Task: estimate the r2SCAN result for SiC (space group Pnnm).
Answer: electron band mass 0.37 m0
When SiC (alpha, wurtzite, P63mc) is measured, the electron mass is 0.6 m_e (300 K).

Q: What does r2SCAN+rVV10 give for pseudowollastonite-type SrGeO3 (space group C2/c)?
A: The electron band mass is 0.45 m0.

Q: What does r2SCAN, without spin-orbit coupling, over all directions give for Zn16PbSn7Si8P32 (space group P-4)?
A: The electron band mass is 0.35 m0.

Task: estimate the HSE06 with spin-orbit coupling where it matters, over all directions result for Mg3Be8Al6GeSiN16 (space group P3m1).
Answer: electron band mass 0.62 m0

Q: What does HSE06 with spin-orbit coupling where it matters, over all directions give for Ga5IrSi3O15 (space group P21/m) (carriers: both)?
A: The electron band mass is 0.40 m0.

Task: estimate the r2SCAN+rVV10 result for K2Bi2Ti3O10 (space group Aea2).
Answer: electron band mass 1.44 m0

Q: What does HSE06 with spin-orbit coupling where it matters, over all directions give for MgAl4O7 (space group C2/c) (carriers: electrons)?
A: The electron band mass is 0.42 m0.

Q: What does HSE06 with spin-orbit coupling where it matters, over all directions give for GaSnTaO6 (space group P42nm)?
A: The electron band mass is 0.65 m0.

Q: What does r2SCAN give for LiZn2BS4 (space group Pna21)?
A: The electron band mass is 0.31 m0.

Task: estimate the HSE06 with spin-orbit coupling where it matters, over all directions result for Ga2TaSbO8 (space group Pc) (carriers: electrons).
Answer: electron band mass 0.45 m0

Task: estimate the r2SCAN+rVV10, without spin-orbit coupling, over all directions result for Pb17BiTi6O36 (space group Cm).
Answer: electron band mass 4.36 m0

Task: estimate the r2SCAN, without spin-orbit coupling, over all directions result for Mg27Cd8SnTe36 (space group P-4m2).
Answer: electron band mass 0.23 m0

Q: What does HSE06 with spin-orbit coupling where it matters, over all directions give for CaGaB3O7 (space group Cmme)?
A: The electron band mass is 0.61 m0.

Q: What does r2SCAN, without spin-orbit coupling, over all directions give for ZnAl2As2Te (space group Cmc21)?
A: The electron band mass is 0.27 m0.

Task: estimate the r2SCAN, over all directions result for Ba2SrAs2S6 (space group Cc).
Answer: electron band mass 2.26 m0

Q: What does r2SCAN, without spin-orbit coupling, over all directions give for Ga3AlN4 (space group Cmc21)?
A: The electron band mass is 0.24 m0.

Q: What does r2SCAN, without spin-orbit coupling, over all directions give for Zn5SeS4 (space group I-4m2)?
A: The electron band mass is 0.19 m0.

Q: What does r2SCAN+rVV10, without spin-orbit coupling, over all directions give for CaMgS2 (space group R-3m)?
A: The electron band mass is 0.46 m0.

Q: What does r2SCAN, without spin-orbit coupling, over all directions give for Nd2Ge3O9 (space group P-1)?
A: The electron band mass is 0.44 m0.

Task: estimate the r2SCAN+rVV10 result for Cs4AuI3 (space group Im-3m).
Answer: electron band mass 0.43 m0

Task: estimate the r2SCAN+rVV10 result for wurtzite BeTe.
Answer: electron band mass 0.36 m0

Q: What does HSE06 with spin-orbit coupling where it matters, over all directions give for Mg8CdMo15O32 (space group Cm) (carriers: electrons) (remark: without spin-orbit coupling)?
A: The electron band mass is 15.51 m0.

Q: What does r2SCAN+rVV10 give for CaMg2Mn2(CN2)5 (space group P-1)?
A: The electron band mass is 2.15 m0.

Task: estimate the r2SCAN+rVV10 result for InAlTeO6 (space group P312).
Answer: electron band mass 0.30 m0

Task: estimate the r2SCAN+U, without spin-orbit coupling, over all directions result for Zn6Ni23FeO30 (space group Cm).
Answer: electron band mass 0.31 m0

Task: estimate the r2SCAN, over all directions result for NaLiTe (space group Pnma).
Answer: electron band mass 0.24 m0

Task: estimate the r2SCAN result for Be2Si3CN4 (space group P21).
Answer: electron band mass 0.53 m0

Task: estimate the r2SCAN result for Li2GaAlO4 (space group R-3m).
Answer: electron band mass 0.56 m0

Q: What does HSE06 with spin-orbit coupling where it matters, over all directions give for hexagonal delafossite YCuO2?
A: The electron band mass is 0.79 m0.

Q: What does r2SCAN give for GaCl3 (space group P21/c)?
A: The electron band mass is 0.70 m0.

Task: estimate the r2SCAN+rVV10 result for NaAgSc2O4 (space group P-3m1).
Answer: electron band mass 4.09 m0

Task: estimate the r2SCAN, without spin-orbit coupling, over all directions result for Cu18MnIn9Ga7HfO36 (space group P3m1).
Answer: electron band mass 0.52 m0